Computed values

With r2SCAN+rVV10, we obtain for Be₂Si₂As₃P (#5) a V/N of 18.2 Å3/atom.

Calculations on BaAgScSe₃ (#63) with DD-r2SCANH with spin-orbit coupling yield a DD-r²SCANH direct–fundamental gap difference E_g,dir − E_g of 0.27 eV.

Calculations on the Mg₇PtV₁₆O₄₈(11̄0) surface (#2) with r2SCAN yield a specific surface energy of 0.81 J/m².

Calculations on the (100) surface of SnO(SO4) (C2/c) with r2SCAN yield a specific surface energy of 0.50 J/m².